cubic diamond (C)
functional: HSE06 hybrid DFT
theoretical minimum direct band gap: 7.02 eV
experiment: smallest direct gap = 7.0 eV (diamond, approximate, optical spectrum threshold)

Pt1 S1 Si1 in Pbca, #61
functional: r2SCAN meta-GGA
theoretical minimum direct band gap: 1.50 eV

I1 O2 Pa1 in P-3m1, #164
functional: HSE06 hybrid DFT
theoretical minimum direct band gap: 1.92 eV

NaAuSe2 in P21/c
functional: HSE06 hybrid DFT
theoretical minimum direct band gap: 1.70 eV